Calculated properties

ZrNbAs (space group I4/mmm); PBEsol; volume per atom 18.0 A^3/atom
PdAl (space group P213); MEAM (force field); volume per atom 13.6 A^3/atom